Task: estimate the DFT-r2SCAN result for a H–vacancy defect pair (Hᵢ–V_Ca) in fluorite CaF₂ (lowest formation energy configuration for each q) (remark: not checked against measurements).
Answer: relaxation volume in charge state 0 3.7 Å³

Q: What does DFT-r2SCAN give for an O atom (bonded to 2 Ga and 2 Zn; 2.83 Å from the defect) at an O vacancy holding two H (charge 0; as two H on metals; the missing O was bonded to 1 In, 1 Ga and 1 Zn; nearest metals Ga at 2.0 Å, Zn at 2.2 Å, In at 2.2 Å, Ga at 3.0 Å and Zn at 3.7 Å) in amorphous InGaZnO4 of low density (4.75 g/cm³) (remark: such values missed their lab check; a learned potential made the glass)?
A: The ¹⁷O QCC (C_Q) is 2.85 MHz and the EFG tensor asymmetry is 0.86.

Task: estimate the rev-vdW-DF2 result for BH₂N(CH₃)₂ adsorbed on the Mo (111) facet.
Answer: closest B(ads)–Mo(surf) contact 2.46 Å, closest H(ads)–Mo(surf) contact 1.92 Å, closest N(ads)–Mo(surf) contact 2.24 Å, B–H bond length in the adsorbate 1.32 Å, B–N bond length in the adsorbate 1.58 Å and N–C bond length in the adsorbate 1.48 Å

Task: estimate the DFT-r2SCAN result for an O atom (of a hydroxyl; neighbours In at 2.15 Å (which has 6 O), In at 2.27 Å (5 O), In at 2.48 Å (6 O); H at 0.969 Å; 0.97 Å from the defect) at interstitial H (charge -1; as a hydroxyl; nearest metals In at 2.6 Å, Ga at 2.7 Å, In at 2.7 Å, In at 2.7 Å and In at 2.8 Å) in amorphous In-Ga-Zn oxide (In:Ga:Zn = 10:1:1) (remark: not checked against measurements; a learned potential made the glass; it may ionize in a larger cell; metals trap two of the electrons, and in HSE06 such forms are almost never as stable as charge +1; without the cell's charged background, about 0.2 eV higher per unit of positive charge; with the core hole its sign may differ).
Answer: ΔEB(O 1s, initial state) with respect to the pristine-film O average 0.91 eV and initial-state O 1s core-level shift (CLS) from the same atom's binding energy in the pristine structure 0.75 eV

Q: What does RPBE//rev-vdW-DF2 give for the reaction Al(CH3)3* → Al(CH3)2* + CH3* on Al-terminated θ-CuAl2(001) precovered with 1.6 hfac per nm² (1.83 nm² cell, hfac: hexafluoroacetylacetonate) (remark: the barrier may be far too high, as the path may not begin at the reactant's lowest pose; the surface itself rearranges; the layer rearranges into a higher form than its reference, and a lower one may exist)?
A: The transition-state energy referenced to the vapor-phase reactant is 0.63 eV.

Task: estimate the r2SCAN on r2SCAN+rVV10 geometries result for one He atom in H-free amorphous silicon oxycarbide with 9 at.% C (Si₄₂C₁₀O₆₄ model) (at one cell's lowest site, centred 2.97 Å from the nearest atom of the undisturbed glass, closest contacts He to O 2.98 Å and He to O 3.07 Å) (remark: not checked against measurements; the glass is a bond-switching model).
Answer: solution energy E_sol (gas-phase reference, negative = bound) 0.00 eV

Q: What does LC-ωPBE-D3(BJ)/SMD//B3LYP-D4 give for rupture of the silicon–oxygen bond of the low-k organosilicate model compound Si(OSiH₃)(CH₃)₂-OSiH₃ by the F⁻ anion in an aqueous medium (reactants plus 3 explicit H2O, etchant conc. 1 M, direct non-adduct route) (remark: this method missed its lab check; the change with temperature is unreliable; a lower path may exist)?
A: The log10 of the Eyring rate constant per bond (s⁻¹) at 80 °C and 1 M etchant is -7.5.

Q: What does r2SCAN+rVV10//rev-vdW-DF2 give for the reaction CoO(Cp)* → CoO* + (Cp)* on Co(0001) (remark: this method puts whole depositions too far uphill)?
A: The reaction energy with each species adsorbed separately is 0.18 eV.

Task: estimate the DFT-r2SCAN result for a Ga atom (bonded to 5 O; 3.38 Å from the defect) at an O vacancy holding two H (charge +2; as one H on metal and a hydroxyl; the missing O was bonded to 3 Ga; nearest metals Ga at 1.8 Å, Ga at 1.9 Å, Ga at 2.2 Å, Ga at 2.8 Å and Ga at 2.9 Å) in non-crystalline Ga₂O₃ (remark: not checked against measurements; a learned potential made the glass; without the cell's charged background, about 0.2 eV higher per unit of positive charge; with the core hole its sign may differ).
Answer: ΔEB(Ga 1s, initial state) with respect to the pristine-film Ga average -0.04 eV and initial-state Ga 1s core-level shift (CLS) from the same atom's binding energy in the pristine structure 0.15 eV

Task: estimate the r2SCAN+rVV10 result for a free-standing (101) film of 6 cation layers cut from rutile (P42/mnm) TiO2 (at -2% biaxial strain, bare) (remark: not checked against measurements; the k-mesh can miss a band edge).
Answer: electron affinity from the bulk CBM, averaged over both surfaces 4.75 eV

Task: estimate the ωB97M-V without VV10//ωB97X-D3(BJ) result for gaseous P(SH)3 (name: tris(sulfanyl)phosphine).
Answer: total dipole moment 1.60 D

Q: What does LAK on r2SCAN geometries give for an O atom (bonded to 2 In and 2 Zn; 3.02 Å from the defect) at an O vacancy (charge 0; the missing O was bonded to 2 In and 2 Zn; nearest metals In at 1.7 Å, Zn at 2.3 Å, In at 2.5 Å, Zn at 2.6 Å and Zn at 3.1 Å) in amorphous indium-zinc oxide (1:3 In:Zn) (remark: such values missed their lab check; a learned potential made the glass; it may ionize in a larger cell; includes a lasting rearrangement of the glass)?
A: The ¹⁷O QCC (C_Q) is 1.75 MHz.